formula  space group  case  theory  remark  result  experiment
orthorhombic V₃Mo₁₃  Amm2  -  r2SCAN meta-GGA  -  a-axis length 8.791 Å; lattice parameter b 6.241 Å; lattice constant c 8.849 Å; ρ 9.578 g/cm^3; average nearest-neighbor distance ⟨dNN⟩ 2.680 Å  -
UCd2O5  C2/c  +3% biaxial strain in the (001) plane, other dimensions held  r2SCAN meta-GGA  without LO-TO splitting  highest phonon wavenumber at q = 0 (without LO–TO splitting) 679 1/cm  -
orthorhombic HfMoZr₂Si₄  Pmmm  -  DFT (PBEsol)  -  mean density of states in a window of roughly ±0.2 eV centred on EF 0.563 states/eV per atom  -
monoclinic BaCa₄Te₃Se₂  Cm  +2.4% biaxial (010) strain at constant perpendicular cell length  PET-OMat-S (machine-learned potential)  -  strain energy per atom 9.687 meV per atom; average in-plane normal stress (+ tensile, − compressive) 1.894 GPa  -
monoclinic Li₇Mg₅Ni₄Ag₂  Cm  -  r2SCAN meta-GGA  -  cell volume per atom 15.0 Å³ per atom  -
IrRh6In  P4/mmm  -  DFT-LDA  doubtful: the average over energy may be far from the value at the Fermi level itself, and can even change the other way  mean density of states in a window of roughly ±0.2 eV centred on EF 0.910 states/eV per atom  -
tetragonal Sr₂SiO₄ (distrontium silicate)  I4/mmm  -  vdW-DF-C09  -  C13 87.17 GPa; C33 263.3 GPa; C44 73.83 GPa; ν (Hill average) 0.243; polycrystalline longitudinal elastic wave velocity vl 6.972 km s⁻¹; S-wave velocity of the polycrystalline material 4.063 km s⁻¹  -
ZnSnSb2  I-42d  +1.6% uniaxial strain along [110]  HSE06 hybrid DFT  -  calculated direct gap Eg,dir 0.405 eV  unstrained ZnSnSb2 (chalcopyrite, I-42d): band gap = 0.4 eV